Simulation summary

the reaction CCHCHCCCHCHC* → CHCHCCCHCHC* + C* on Ir(100) by harmonic transition-state theory on rev-vdW-DF2 (remark: this method missed its lab check on barriers) -> 200 °C forward rate constant, log10(k/s⁻¹) -1.2, 300 °C forward rate constant, log10(k/s⁻¹) 1.4, 400 °C forward rate constant, log10(k/s⁻¹) 3.2, 300 °C reverse rate constant per site at unit coverages, log10(k/s⁻¹) -3.4
beta-Si3N4 (space group P63/m), B on Si's site next to C on N's site, on the N site with 3 Si neighbours at a mean 1.73 Å, net spin 0 μB at charge 0 and 1 μB at charge -1 by r2SCAN (remark: such barriers missed their lab check, and real ones can be far lower) -> classical h⁺ capture barrier (CCD curve crossing, q_initial = -1) 0.10 eV
interstitial H in amorphous In-Sn-Zn oxide (In:Sn:Zn = 1:1:1), charge -1, as a hydroxyl whose O is bonded to Zn at 1.92 Å, Zn at 2.10 Å, Zn at 2.13 Å, with the next O 1.95 Å from H by r2SCAN (remark: a learned potential made the glass; this method's wavenumbers just missed their lab check) -> harmonic vibrational frequency of the O-H stretch 3397 cm⁻¹, d(O–H) 0.984 Å, Bader charge of H 0.60 e
rutile titanium(IV) oxide (space group No. 136), point defect Mn_Ti, charge +1, spin 2, about C1 symmetry, nucleus: O with 1 Mn at 1.96 Å and 2 Ti at 2.19 Å, 1.96 Å from the atom with the most spin by r2SCAN on HSE06 geometries (remark: a lower, rearranged state exists; in a test radical the isotropic part was over 25% off the all-electron value) -> ¹⁷O hyperfine coupling (A_xx + A_yy + A_zz)/3 -21.5 MHz, axial component of the ¹⁷O hyperfine tensor, (A∥ − A_iso)/2 -27.0 MHz
Ru(0001), with a quarter layer of O in hcp hollows (2×2), O atom (in CH3O; bonded to C, and to 3 Ru of the surface) of the adsorbed product of the step MeOH → OMe* + H* (MeOH dissociates at a bond to H), coverage 0.99 per nm² by RPBE ΔSCF on r2SCAN+rVV10 geometries (remark: not checked against measurements; the product may have lower forms) -> core-level O 1s binding-energy shift (relative to O bonded to H and C in gaseous MeOH, after adding the adsorbate-free surface's work function) -2.63 eV
conversion of surface-bound cyclo[C(CH2CH3)CH(O)CHCHCH] to cyclo[C(CHCH3)CH(O)CHCHCH] by O adatoms, with OH* as co-product, on Rh(100) by optB88-vdW//rev-vdW-DF2 (remark: not checked against measurements) -> reaction energy for separately adsorbed reactants and products -0.15 eV
the aqueous cleavage of the Zr-O bond of Zr(OSiH3)2(OH)-OSiH3 (a cluster model of a silicate of Zr) by H3PO4, 3 further explicit waters, etchant at 1 mol/L, a path on which the metal first binds the new group by ωB97M-V/SMD//B3LYP-D4 (remark: this method missed its lab check; the change with temperature is unreliable; the metal has fewer neighbors than in many solids, so may react far more easily than its film; the metal may hold too few waters; ωB97M-V's barriers on metals are below measured ones; forms with a further bridge, which can be much lower, were left out) -> Gibbs free energy barrier at 80 °C (largest rise from the reactants or any preceding minimum) 52.0 kJ/mol, per-bond log10 TST rate (rate in s⁻¹) for 1 M etchant at T = 80 °C 5.2, Gibbs free energy barrier at 160 °C (largest rise from the reactants or any preceding minimum) 52.0 kJ/mol, per-bond log10 TST rate (rate in s⁻¹) for 1 M etchant at T = 160 °C 6.7
gaseous Ca(C14H23)2(thf) (C14H23 has SMILES CC(C)c1cc(C(C)C)c(C(C)C)[cH-]1), from the crystal with space group C2/c, 2 formula units per primitive cell, hypothetical packing copied from the Sr analogue by rev-vdW-DF2 -> lowest harmonic frequency ω_min 17 cm⁻¹
α-cristobalite SiO2(101) with 4.9 single silanols per nm², reaction O-SiH(NMe2)(OH)* + H2O → O-SiH(OH)2* + HNMe2 (co-reactant's ligand exchange; following O-H* + SiH(NMe2)3 → O-SiH(NMe2)2* + HNMe2 and then O-SiH(NMe2)2* + H2O → O-SiH(NMe2)(OH)* + HNMe2; the grafted Si is bonded to one O of the surface), 1.63 nm² cell by r2SCAN+rVV10 -> E_HOMO (slab, vs. vacuum, before reaction) -6.51 eV, E_LUMO of the slab vs. vacuum (before the step) -1.28 eV, outward dipole change Δμ per cell (TS − initial surface) 0.20 e Å
c-diindium trioxide, H_i-C_O associate, net spin 0 μB at charge +3 and 1 μB at charge +2, in a metastable form at charge +3 by r2SCAN (remark: it has rearranged away from the named sites; one charge is never the lowest (negative U); the host also self-traps holes; from an extrapolated curve; such barriers missed their lab check, and real ones can be far lower) -> Marcus activation energy for hole capture by the defect in charge state +2 0.06 eV
thermal ALD of Ni2Al3 on Al-terminated Ni2Al3(10-11) from Ni(EtCp)2, then AlI3, then H2, doses: 10 Pa for 2 s then 100 Pa for 10 s then 100 Pa for 10 s, with 5 s purges by a mean-field microkinetic model on rev-vdW-DF2 (worse than guessing on published processes) (remark: this model missed its lab check; the model has no sink for the precursor's carbon, so any that stays limits growth; no growth of Ni2Al3, with solid C favoured; that may be false, as this functional puts deposition too far uphill) -> net number of Al atoms deposited per unit area per cycle at 100 °C 0.00 atoms/nm², net number of Ni atoms deposited per unit area per cycle at 100 °C 0.00 atoms/nm², net number of Al atoms deposited per unit area per cycle at 200 °C 0.00 atoms/nm², net number of Ni atoms deposited per unit area per cycle at 200 °C 0.00 atoms/nm², net number of Al atoms deposited per unit area per cycle at 400 °C 0.00 atoms/nm², net number of Ni atoms deposited per unit area per cycle at 400 °C 0.00 atoms/nm²
amorphous In-Ga-Zn-O (In:Ga:Zn = 1:1:4), O atom (bonded to 1 In and 2 Zn; 3.01 Å from the defect) at an O vacancy holding two H (charge 0; as two H on metals; the missing O was bonded to 1 In, 1 Ga and 2 Zn; nearest metals Ga at 1.8 Å, Zn at 2.1 Å, In at 2.4 Å, Zn at 2.6 Å and Ga at 3.3 Å) by HSE06 on r2SCAN geometries (remark: such values missed their lab check; a learned potential made the glass) -> C_Q(¹⁷O) 5.86 MHz
the reaction Al(N(CH3)2)F* → Al(N(CH3)2)* + F* on Al-terminated D023-ZrAl3(110) by r2SCAN+rVV10//rev-vdW-DF2 (remark: the same calculation in rev-vdW-DF2 missed its lab check) -> forward activation barrier from the adsorbed reactant 0.81 eV
Mn adatom on freestanding pristine 1H-WSe2 monolayer, biaxially stretched by 4% by HSE06+rVV10 on r2SCAN+rVV10 geometries (remark: the same calculation in r2SCAN+rVV10 missed its lab check) -> E_sheet + E_free atom − E_sheet+atom at the most stable site 0.72 eV, relative energy of the permeation transition state (reference: isolated atom) 0.20 eV
biaxially strained (−3.0%) clean Ge(001)-(2×1), neutral Al atom on Ge's site, 1.20 nm² cell by rev-vdW-DF2//r2SCAN+rVV10 (remark: r2SCAN+rVV10 missed its lab check) -> layer-9-to-top-layer segregation energy, negative values favour segregation -0.21 eV, segregation energy to the 2nd atomic layer from the 9th (negative = energetically favored) -0.02 eV, E_seg(9→3), inter-row site, negative = favourable -0.16 eV, segregation energy from layer 9 to layer 3 (beneath a dimer row), negative if favorable -0.08 eV, E_seg(9→4), inter-row site, negative = favourable -0.05 eV, energy change on moving the atom from the ninth to the fourth layer, beneath a dimer row 0.05 eV
amorphous In-Ga-Zn-O (In:Ga:Zn = 5:1:6), Zn atom (bonded to 5 O; to 4 O without the defect; 2.05 Å from the defect) at an O vacancy holding one H (charge +1; as H on metal; the missing O was bonded to 2 In and 2 Zn; nearest metals Zn at 2.0 Å, In at 2.1 Å, In at 2.1 Å, Ga at 3.7 Å and Ga at 3.7 Å) by r2SCAN (remark: not checked against measurements; a learned potential made the glass; includes a lasting rearrangement of the glass; without the cell's charged background, about 0.2 eV higher per unit of positive charge; with the core hole its sign may differ) -> initial-state Zn 1s core-level shift (CLS) from the mean Zn binding energy in the defect-free film 0.07 eV, initial-state contribution to the Zn 1s binding energy shift, referenced to the same atom with no defect present 0.15 eV
gas-phase ligand exchange NiCl2 + SiH3N(CH3)2 → Ni(N(CH3)2)Cl + SiH3Cl by PW6B95-D3(BJ)//ωB97X-D3(BJ) (remark: not checked against measurements; the saddle lies below the separated products) -> ΔH‡ (298 K, triplet path, vs. separated reactants) 0.3 kJ/mol
cubic rhodium aluminide (space group No. 221), zinc diffusion by exchange with a vacancy, on Al's site, paired with a vacancy of Al, rich limits set by the pure elements or spontaneous vacancies, ignoring other compounds by optB86b-vdW on r2SCAN geometries (remark: the same calculation in r2SCAN missed its lab check; diffusion in real samples may be far faster) -> E_a for diffusion, equilibrium c_v, Rh-rich 2.03 eV, E_a for diffusion, equilibrium c_v, Al-rich 3.76 eV
baddeleyite (zirconium(IV) oxide), point defect Au_Zr, net spin 1 μB at charge -2 and 0 μB at charge -3, in a metastable form at charge -3 by r2SCAN (remark: such energies were too low in their lab check) -> vertical photoionization energy for electron emission from charge state -3 2.55 eV
hexagonal gallium mononitride (space group No. 186), cleavage along a (10-10) plane doped with P at N sites, wurtzite structure, 1.51 P per nm² or 1 per 4 primitive cells of the plane, neutral cell, cut between atomic planes 1.84 Å apart, with Ga and N outermost on both sides by r2SCAN (remark: not checked against measurements) -> change in work of separation per P solute atom vs. the undoped crystal, without surface relaxation -1.20 eV, critical cleavage stress σ_c for rigid separation 35.5 GPa, relative change in cohesive strength (peak traction) vs. the pure crystal -5.0 %
wurtzite-structure GaN containing 12.5 at.% magnesium and 12.5 at.% tin relative to total cations, stress-free, one quasi-random Ga36Mg6Sn6N48 cell, single domain by r2SCAN+rVV10 (remark: not checked against measurements) -> elastic stiffness coefficient c11 (Voigt notation) 318 GPa, elastic stiffness coefficient c12 (Voigt notation) 126 GPa, elastic stiffness coefficient c13 (Voigt notation) 96 GPa, elastic stiffness coefficient c33 (Voigt notation) 330 GPa, elastic stiffness coefficient c44 (Voigt notation) 84 GPa
interstitial Cu near the interface of SiO2 on Si0.75Ge0.25(001) strained to Si, 2.3 Å into the Si0.75Ge0.25 from interface 2, bonded to 1 Ge + 5 Si at charge +1 by r2SCAN (remark: one site in one model; shallow levels aren't counted) -> equilibrium defect charge state across the full band gap of Si0.75Ge0.25 1 e
borosilicate glass with a 4:15 molar ratio of boron to silicon (model composition Si30B8O72), one NH3 molecule, at one cell's lowest site, centred 2.13 Å from the nearest atom of the undisturbed glass, closest contact N to B 1.64 Å by PBE0-D3(BJ) on r2SCAN+rVV10 geometries (remark: not checked against measurements; the glass is a bond-switching model) -> dissolution energy (referenced to the free gas, negative if favorable) -1.06 eV
monolayer PtS2 on a polar monolayer of CuBiP2S6, √3×√3 on 1×1 cells, rotated by 30°, the polar layer strained to fit, the polar layer's dipole away from PtS2, which lies on its side without the Cu by optB86b-vdW (remark: not checked against measurements) -> vacuum-aligned VBM (upper-side vacuum) -6.309 eV, vacuum-aligned CBM (top-side vacuum reference) -4.752 eV
surface dissociation step SiCl3* + * → SiCl2* + Cl* on Si/Ti-terminated Ti5Si3(0001) by harmonic transition-state theory on r2SCAN+rVV10//rev-vdW-DF2 (remark: the same calculation in rev-vdW-DF2 missed its lab check on barriers; run without spin, with rev-vdW-DF2's change with spin added; the program warned about an electronic state; the barrier may be too low, as DFT didn't follow the whole path) -> 200 °C forward rate constant, log10(k/s⁻¹) 4.5, 300 °C forward rate constant, log10(k/s⁻¹) 6.0, 400 °C forward rate constant, log10(k/s⁻¹) 7.0, 300 °C reverse rate constant per site at unit coverages, log10(k/s⁻¹) -6.7
amorphous indium-zinc oxide (2:1 In:Zn), O atom (bonded to 3 In at 2.04 to 2.12 Å), defect-free, quenched sample 6 by r2SCAN (remark: such values missed their lab check; a learned potential made the glass) -> C_Q(¹⁷O) 5.12 MHz, quadrupole asymmetry parameter η 0.50
Si3H8* → SiH3SiH2* + SiH3* on Co/Si-terminated CoSi(100) with 13.7 Si/nm² preadsorbed, 1.17 nm² cell by r2SCAN+rVV10//rev-vdW-DF2 (remark: the same calculation in rev-vdW-DF2 missed its lab check on clean surfaces' barriers; the slab's lower magnetic state isn't used; it binds differently on the clean surface) -> change in apparent activation energy relative to the clean surface, both measured from the gas phase 3.92 eV
AlN(10-10) passivated with one NH2 group on every outermost Al and one H atom on every outermost N, band of the symmetric N-H stretch of weakly hydrogen-bonded NH2 bonded to Al and Hf (one mode per cell) at the reacting site after the step N-H* + Hf(NMe2)4 → N-Hf(NMe2)3* + HNMe2, 0.9 nm² cell by r2SCAN+rVV10 (remark: not checked against measurements; noisy force constants; the product may have lower forms) -> IR intensity per cell with the field normal to the surface 1.1 km/mol
amorphous indium-zinc oxide (1:2 In:Zn), Zn atom (bonded to 3 O and 1 H; to 4 O without the defect; 1.67 Å from the defect) at an O vacancy holding one H (charge -1; as H on metal; the missing O was bonded to 4 Zn; nearest metals Zn at 1.7 Å, Zn at 1.8 Å, Zn at 2.3 Å, Zn at 3.2 Å and Zn at 3.4 Å) by r2SCAN (remark: such values missed their lab check; a learned potential made the glass; it may ionize in a larger cell; metals trap two of the electrons, and in HSE06 such forms are almost never as stable as charge +1; includes a lasting rearrangement of the glass; the sign means little, as η is near 1) -> C_Q(⁶⁷Zn) 12.2 MHz, quadrupole asymmetry parameter η 0.95
bixbyite yttrium sesquioxide, H_i-N_O associate, charge +1, spin 1/2, about C1 symmetry, nucleus: Y with 5 O at 2.19 to 2.29 Å, 1 H at 2.43 Å and 1 N at 2.44 Å, 2.44 Å from the atom with the most spin by r2SCAN on HSE06 geometries (remark: this charge is never the stable one; the isotropic part lacks core polarization) -> isotropic part of the ⁸⁹Y hyperfine tensor -18.2 MHz, anisotropic ⁸⁹Y hyperfine parameter b (A∥ = a + 2b) -8.31 MHz
gaseous WCl5(NMe3), name: pentachloro(trimethylamine)tungsten by G0W0@ωB97X-D3(BJ)//ωB97X-D3(BJ) (remark: not checked against measurements) -> ionisation energy of occupied level 25, counted from the highest, degenerate levels grouped 24.6 eV, ionisation energy of occupied level 26, counted from the highest, degenerate levels grouped 25.3 eV, ionisation energy of occupied level 27, counted from the highest, degenerate levels grouped 29.9 eV
substitutional chlorine impurity (Cl_O) in an amorphous oxide of Ga and Zn in the atomic ratio 1:5, charge +1, as a chloride ion, with Cl bonded to Ga at 2.18 Å, Zn at 2.42 Å by r2SCAN (remark: a learned potential made the glass) -> harmonic wavenumber of the highest localised defect vibration (host immobilised) 346 cm⁻¹, Bader partial charge on that chlorine -0.63 e